DFT results

PtCoBa₂N in P4/mmm (using the Ca₂CoPtN cell parameters) was studied in r2SCAN (remark: doubtful), where its magnetic moment per atom equals 0.03 μB per atom. Ti2Al7 in Fmmm was studied in EAM (force field), where its arithmetic mean of the Voigt and Reuss shear moduli equals 19.43 GPa, its E_VRH equals 52.75 GPa, its Poisson's ratio from the Hill-averaged bulk and shear moduli equals 0.357, its polycrystalline P-wave velocity equals 5.408 km s⁻¹, its vt (polycrystal) equals 2.548 km s⁻¹ and its ΘD (elastic) equals 328.6 K. Cd₆STe₅ in C2/m was studied in r2SCAN, where its DOS within ~0.4 eV of EF equals 0.319 states/eV per atom. theta-Al2Cu in I4/mcm (-0.75% uniaxial strain along [100]) was studied in r2SCAN, where its cell parameter along the c axis equals 4.823 Å, its ρ equals 4.531 g/cc, its mean nearest-neighbour distance equals 2.503 Å, its smallest first-neighbour distance of copper equals 2.411 Å, its maximum distance from Cu to its first-shell neighbors equals 2.551 Å and its average strain perpendicular to the loading direction equals 0.223 %. As measured, unstrained Al2Cu (Fe2B type, I4/mcm) has a = 6.04, c = 4.86 Å. As measured, unstrained Al2Cu (θ, I4/mcm) has a density of 4.36 g/cm³. SnNbHf₂S₈ in P2/m was studied in MS-PBEl (remark: doubtful: it includes the strain energy of another functional's geometry), where its E_form equals -1.04 eV atom⁻¹. Within PET-OMat-S (machine-learned potential), Rh2Pt3Cu2 in R3m (remark: without LO-TO splitting) is found to have a highest optical phonon frequency at Γ of 248 cm^-1. Within HSE06, Sn₄Pd₂CaSrSi₂ in C2 is found to have an E_form of -0.38 eV atom⁻¹. Within PBEsol, MoTi₄N₅ in I4/mmm is found to have an E_form of -1.63 eV atom⁻¹. Within r2SCAN+rVV10, SnTiPt2Se8 in P2/m is found to have a compression modulus of 35 GPa. SnPdTeSe₃ in P2₁ (uniaxially strained by -1% along [010]) was studied in PET-MAD-S 1.6 (machine-learned potential), where its average volume per atom equals 27.3 Å3/atom. Within HSE06, MnLa₂CdO₆ in R3 (R3 atomic arrangement with 71% mixed pairs) is found to have a calculated energy gap of 3.84 eV. AlCo₂Mo₂ in Immm was studied in RPA@r2SCAN, where its E_form equals 0.10 eV atom⁻¹. Within r2SCAN+D3(BJ), Ta₂Hf₂S₅Se₃ in P3m1 (under 1.5 GPa) is found to have a DOS within ~0.4 eV of EF of 0.326 states/eV per atom. Within HSE06, SnCd₂Pb₂S₅ in I4mm ((110)-plane biaxial strain: +1%) is found to have a calculated energy gap of 0.74 eV. CdSbI in P21/m was studied in SevenNet-0+D3(BJ) (machine-learned potential) (remark: doubtful; without LO-TO splitting), where its highest optical phonon frequency at Γ equals 178 cm^-1. GaInSe₂ in P4₂/m was studied in HSE06, where its ρ equals 3.667 g/cc, its mean nearest-neighbour distance equals 2.634 Å, its a-axis lattice constant equals 7.190 Å, its cell parameter along the c axis equals 6.000 Å and its average In-site bond length (2 nearest neighbors) equals 3.277 Å. Mo₅Ti₃ in Pbam was studied in r2SCAN, where its average volume per atom equals 15.9 Å3/atom. Al₉PdAg₅ in R3 ((101̄0)-plane biaxial strain: +1.2%) was studied in HSE06, where its calculated energy gap equals 0.00 eV. SnIrTe₄ in P2/m (P2/m atomic arrangement with 67% mixed pairs) was studied in HSE06, where its DOS within ~0.4 eV of EF equals 0.309 states/eV per atom. Within HSE06, SnPtS3Se in Pm is found to have a calculated smallest direct gap of 2.032 eV and a median optical transition energy of 4.551 eV. Within PBEsol, InAu₆Sr₂ in Fm3̄m is found to have an average volume per atom of 23.3 Å3/atom. Within HSE06, RhCaO₆Br in P312 is found to have an a-axis lattice constant of 5.012 Å, a cell parameter along the c axis of 5.033 Å, a ρ of 4.837 g/cc, a mean nearest-neighbour distance of 1.888 Å, a smallest first-neighbour distance of calcium of 2.370 Å and a maximum distance from Ca to its first-shell neighbors of 2.370 Å. CdAg₆Ge in P4/mmm was studied in HSE06, where its E_form equals 0.03 eV atom⁻¹. Zr₃Hf₂N₄ in P3̄m1 ((0001)-plane biaxial strain: +1.5%) was studied in r2SCAN, where its strain perpendicular to the (0001) plane equals -1.071 %.